Computed values

Substitutional Mn on the Ga site adjacent to a N monovacancy in hexagonal GaN (ground-state configuration in each charge state) was studied in DD-r²SCAN (remark: not checked against measurements), where its minimum principal component of the elastic dipole tensor for q = 0 (positive = expansive) equals -0.5 eV, its second-largest principal component of the elastic dipole tensor for charge state 0 (positive if the defect expands the lattice) equals -0.4 eV and its P_1 in the 0 charge state (elastic dipole principal values ordered P_1 ≥ P_2 ≥ P_3, positive for dilatation of the crystal) equals 0.0 eV. Substitutional Os on the Al site in α-Al2O3 (ground-state configuration in each charge state) was studied in r2SCAN (remark: not checked against measurements), where its lowest principal value of the defect elastic dipole, q = -1, Fermi energy at the valence-band maximum (expansion positive) equals 8.6 eV, its elastic dipole tensor, middle principal component, q = -1, E_F at VBM, positive if the defect expands the lattice equals 17.7 eV and its largest eigenvalue of the defect force-dipole tensor at charge -1, with the Fermi level at the valence band edge (positive when the defect expands the lattice) equals 17.7 eV. Within r2SCAN, Pt at a substitutional site adjacent to Te at a substitutional site in Si-I (ground-state configuration in each charge state) is found to have a lowest principal value of the defect elastic dipole, q = +1, Fermi energy at the valence-band maximum (expansion positive) of -0.7 eV, an elastic dipole tensor, middle principal component, q = +1, E_F at VBM, positive if the defect expands the lattice of 7.0 eV and a largest eigenvalue of the defect force-dipole tensor at charge +1, with the Fermi level at the valence band edge (positive when the defect expands the lattice) of 15.2 eV. Substitutional Sn on the Si site adjacent to the H interstitial in alpha-quartz SiO2 [P3221] (ground-state configuration in each charge state) was studied in HSE06 (remark: the supercell may bias an open shell's anisotropy; not checked against measurements), where its minimum principal component of the elastic dipole tensor for q = 0 (positive = expansive) equals 3.6 eV, its second-largest principal component of the elastic dipole tensor for charge state 0 (positive if the defect expands the lattice) equals 5.5 eV and its P_1 in the 0 charge state (elastic dipole principal values ordered P_1 ≥ P_2 ≥ P_3, positive for dilatation of the crystal) equals 10.6 eV. Substitutional P on the Si site adjacent to the N interstitial in 4H-SiC (ground-state configuration in each charge state) was studied in DD-r²SCAN (remark: not checked against measurements), where its lowest principal value of the defect elastic dipole, q = +1, Fermi energy at the valence-band maximum (expansion positive) equals 2.4 eV, its elastic dipole tensor, middle principal component, q = +1, E_F at VBM, positive if the defect expands the lattice equals 5.9 eV and its largest eigenvalue of the defect force-dipole tensor at charge +1, with the Fermi level at the valence band edge (positive when the defect expands the lattice) equals 29.9 eV. Substitutional Ga on the Mg site adjacent to a Mg monovacancy in rock-salt MgO (ground-state configuration in each charge state) was studied in DD-r²SCAN (remark: the supercell may bias an open shell's anisotropy; not checked against measurements), where its minimum principal component of the elastic dipole tensor for q = 0 (positive = expansive) equals -2.2 eV, its second-largest principal component of the elastic dipole tensor for charge state 0 (positive if the defect expands the lattice) equals 1.0 eV and its P_1 in the 0 charge state (elastic dipole principal values ordered P_1 ≥ P_2 ≥ P_3, positive for dilatation of the crystal) equals 1.3 eV. Within PBEsol, substitutional F on the O site adjacent to an O monovacancy in rhombohedral LaAlO3 (minimum-energy geometry along the jump path) (remark: rough, as the host's stress is far from linear; the pair may not be bound; a rival form or path lies close; not checked against measurements) is found to have a lowest principal value of the defect elastic dipole, q = +3, Fermi energy at the valence-band maximum (expansion positive) of -0.4 eV, an elastic dipole tensor, middle principal component, q = +3, E_F at VBM, positive if the defect expands the lattice of 2.5 eV and a largest eigenvalue of the defect force-dipole tensor at charge +3, with the Fermi level at the valence band edge (positive when the defect expands the lattice) of 5.5 eV. Substitutional La on the Hf site adjacent to a Si-on-Hf antisite in zircon-type HfSiO4 (ground-state configuration in each charge state) was studied in HSE06 (remark: the supercell may bias an open shell's anisotropy; not checked against measurements), where its lowest principal value of the defect elastic dipole, q = -2, Fermi energy at the valence-band maximum (expansion positive) equals 26.8 eV, its elastic dipole tensor, middle principal component, q = -2, E_F at VBM, positive if the defect expands the lattice equals 31.5 eV and its largest eigenvalue of the defect force-dipole tensor at charge -2, with the Fermi level at the valence band edge (positive when the defect expands the lattice) equals 33.2 eV. Within DD-r²SCAN, F on O's site next to a vacancy of Zr in ZrSiO4 [I41/amd] (in its lowest form at each charge) (remark: not checked against measurements) is found to have a lowest principal value of the defect elastic dipole, q = -3, Fermi energy at the valence-band maximum (expansion positive) of 9.9 eV, an elastic dipole tensor, middle principal component, q = -3, E_F at VBM, positive if the defect expands the lattice of 12.3 eV and a largest eigenvalue of the defect force-dipole tensor at charge -3, with the Fermi level at the valence band edge (positive when the defect expands the lattice) of 22.5 eV. Within r2SCAN, substitutional Nb on the Hf site adjacent to the F interstitial in monoclinic HfO2 (ground-state configuration in each charge state) (remark: not checked against measurements) is found to have a minimum principal component of the elastic dipole tensor for q = 0 (positive = expansive) of -5.5 eV, a second-largest principal component of the elastic dipole tensor for charge state 0 (positive if the defect expands the lattice) of 0.3 eV and a P_1 in the 0 charge state (elastic dipole principal values ordered P_1 ≥ P_2 ≥ P_3, positive for dilatation of the crystal) of 4.3 eV. Within PBEsol, the Pt interstitial in α-quartz GeO2 [P3121] (minimum-energy geometry along the jump path) (remark: a rival form or path lies close; not checked against measurements) is found to have a minimum principal component of the elastic dipole tensor for q = 0 (positive = expansive) of 2.3 eV, a second-largest principal component of the elastic dipole tensor for charge state 0 (positive if the defect expands the lattice) of 2.9 eV and a P_1 in the 0 charge state (elastic dipole principal values ordered P_1 ≥ P_2 ≥ P_3, positive for dilatation of the crystal) of 7.3 eV. Within PBEsol, interstitial Pt in monoclinic ZrO2 [P21/c] (in the lowest form on its migration path) (remark: a rival form or path lies close; not checked against measurements) is found to have a lowest principal value of the defect elastic dipole, q = +2, Fermi energy at the valence-band maximum (expansion positive) of 6.6 eV, an elastic dipole tensor, middle principal component, q = +2, E_F at VBM, positive if the defect expands the lattice of 15.1 eV and a largest eigenvalue of the defect force-dipole tensor at charge +2, with the Fermi level at the valence band edge (positive when the defect expands the lattice) of 17.0 eV. Within r2SCAN, an As-on-Ga antisite adjacent to substitutional C on the As site in zinc-blende GaAs (ground-state configuration in each charge state) is found to have a lowest principal value of the defect elastic dipole, q = -1, Fermi energy at the valence-band maximum (expansion positive) of -8.0 eV, an elastic dipole tensor, middle principal component, q = -1, E_F at VBM, positive if the defect expands the lattice of -8.0 eV and a largest eigenvalue of the defect force-dipole tensor at charge -1, with the Fermi level at the valence band edge (positive when the defect expands the lattice) of -5.6 eV. Within HSE06, substitutional C on the N site adjacent to substitutional C on the N site in orthorhombic Si2N2O [Cmc21] (ground-state configuration in each charge state) (remark: not checked against measurements) is found to have a lowest principal value of the defect elastic dipole, q = +2, Fermi energy at the valence-band maximum (expansion positive) of -7.9 eV, an elastic dipole tensor, middle principal component, q = +2, E_F at VBM, positive if the defect expands the lattice of 2.7 eV and a largest eigenvalue of the defect force-dipole tensor at charge +2, with the Fermi level at the valence band edge (positive when the defect expands the lattice) of 19.2 eV. Substitutional Hg on the Ga site in zinc-blende GaP [F-43m] (ground-state configuration in each charge state) was studied in r2SCAN (remark: not checked against measurements), where its minimum principal component of the elastic dipole tensor for q = 0 (positive = expansive) equals 0.2 eV, its second-largest principal component of the elastic dipole tensor for charge state 0 (positive if the defect expands the lattice) equals 6.8 eV and its P_1 in the 0 charge state (elastic dipole principal values ordered P_1 ≥ P_2 ≥ P_3, positive for dilatation of the crystal) equals 6.8 eV. Mg on Al's site next to Zr on Al's site in wurtzite AlN [P63mc] (in its lowest form at each charge) was studied in r2SCAN (remark: not checked against measurements), where its minimum principal component of the elastic dipole tensor for q = 0 (positive = expansive) equals 10.6 eV, its second-largest principal component of the elastic dipole tensor for charge state 0 (positive if the defect expands the lattice) equals 19.7 eV and its P_1 in the 0 charge state (elastic dipole principal values ordered P_1 ≥ P_2 ≥ P_3, positive for dilatation of the crystal) equals 21.0 eV. Within r2SCAN, substitutional Si on the Y site adjacent to substitutional Zr on the Y site in bixbyite Y2O3 (ground-state configuration in each charge state) (remark: not checked against measurements) is found to have a minimum principal component of the elastic dipole tensor for q = 0 (positive = expansive) of -16.5 eV, a second-largest principal component of the elastic dipole tensor for charge state 0 (positive if the defect expands the lattice) of -11.0 eV and a P_1 in the 0 charge state (elastic dipole principal values ordered P_1 ≥ P_2 ≥ P_3, positive for dilatation of the crystal) of 1.4 eV. B on C's site next to Ge on C's site in C [Fd-3m] (in its lowest form at each charge) was studied in r2SCAN, where its lowest principal value of the defect elastic dipole, q = +1, Fermi energy at the valence-band maximum (expansion positive) equals 22.0 eV, its elastic dipole tensor, middle principal component, q = +1, E_F at VBM, positive if the defect expands the lattice equals 40.3 eV and its largest eigenvalue of the defect force-dipole tensor at charge +1, with the Fermi level at the valence band edge (positive when the defect expands the lattice) equals 40.3 eV. Within HSE06, substitutional Cl on the O site adjacent to a Cu monovacancy in cubic Cu2O (copper oxide) [Pn-3m] (ground-state configuration in each charge state) (remark: the supercell may bias an open shell's anisotropy; not checked against measurements) is found to have a lowest principal value of the defect elastic dipole, q = -1, Fermi energy at the valence-band maximum (expansion positive) of -4.5 eV, an elastic dipole tensor, middle principal component, q = -1, E_F at VBM, positive if the defect expands the lattice of -4.4 eV and a largest eigenvalue of the defect force-dipole tensor at charge -1, with the Fermi level at the valence band edge (positive when the defect expands the lattice) of -1.2 eV. C on O's site next to Ge on Ga's site in β-Ga2O3 [C2/m] (in its lowest form at each charge) was studied in HSE06 (remark: not checked against measurements), where its lowest principal value of the defect elastic dipole, q = -1, Fermi energy at the valence-band maximum (expansion positive) equals 7.2 eV, its elastic dipole tensor, middle principal component, q = -1, E_F at VBM, positive if the defect expands the lattice equals 7.8 eV and its largest eigenvalue of the defect force-dipole tensor at charge -1, with the Fermi level at the valence band edge (positive when the defect expands the lattice) equals 10.8 eV. Substitutional C on the O site adjacent to substitutional Sr on the Hf site in HfZrO4 (hafnium zirconium oxide) [Pc] (alloy with ordered site occupancies, energetically preferred defect structure taken separately for each charge) was studied in DD-r²SCAN (remark: the supercell may bias an open shell's anisotropy; not checked against measurements), where its lowest principal value of the defect elastic dipole, q = -1, Fermi energy at the valence-band maximum (expansion positive) equals 16.9 eV, its elastic dipole tensor, middle principal component, q = -1, E_F at VBM, positive if the defect expands the lattice equals 24.1 eV and its largest eigenvalue of the defect force-dipole tensor at charge -1, with the Fermi level at the valence band edge (positive when the defect expands the lattice) equals 30.0 eV. Within HSE06, substitutional Te on the As site adjacent to an As monovacancy in zinc-blende AlAs (ground-state configuration in each charge state) (remark: the pair may not be bound; not checked against measurements) is found to have a lowest principal value of the defect elastic dipole, q = +2, Fermi energy at the valence-band maximum (expansion positive) of -3.7 eV, an elastic dipole tensor, middle principal component, q = +2, E_F at VBM, positive if the defect expands the lattice of 4.0 eV and a largest eigenvalue of the defect force-dipole tensor at charge +2, with the Fermi level at the valence band edge (positive when the defect expands the lattice) of 4.8 eV. The Na interstitial in wurtzite BeO (minimum-energy geometry along the jump path) was studied in HSE06 (remark: not checked against measurements), where its lowest principal value of the defect elastic dipole, q = +1, Fermi energy at the valence-band maximum (expansion positive) equals 15.2 eV, its elastic dipole tensor, middle principal component, q = +1, E_F at VBM, positive if the defect expands the lattice equals 15.6 eV and its largest eigenvalue of the defect force-dipole tensor at charge +1, with the Fermi level at the valence band edge (positive when the defect expands the lattice) equals 29.9 eV. Within r2SCAN, substitutional Be on the B site adjacent to substitutional S on the N site in c-BN (ground-state configuration in each charge state) (remark: not checked against measurements) is found to have a minimum principal component of the elastic dipole tensor for q = 0 (positive = expansive) of 24.7 eV, a second-largest principal component of the elastic dipole tensor for charge state 0 (positive if the defect expands the lattice) of 29.2 eV and a P_1 in the 0 charge state (elastic dipole principal values ordered P_1 ≥ P_2 ≥ P_3, positive for dilatation of the crystal) of 29.2 eV.